Simulation summary

* the second transition state in the aqueous cleavage of the Sn-O bond of SnF3-OSi(OH)3 (a cluster model of a silicate of Sn) by H3PO4, 3 further explicit waters, etchant at 1 mol/L, a path on which the metal first binds the new group; at this point: H transfer: B3LYP-D4/C-PCM Sn–O(leaving group) distance 2.141 Å, imaginary-mode frequency ν_i (magnitude) 527 cm-1
* near-interface O vacancy in a-SiO₂/β-Ga₂O₃(2̄01), 5.1 Å into the amorphous SiO2 from interface 1, total charge 0, reaction: Si-Si + H2 → Si-H + H-Si: DFT-r2SCAN (remark: one path at one site in one model; not checked against measurements) apparent reaction barrier measured from the isolated neutral site and gaseous H₂ 2.21 eV, E_FS − E(site⁰) − E(H₂, gas) -0.33 eV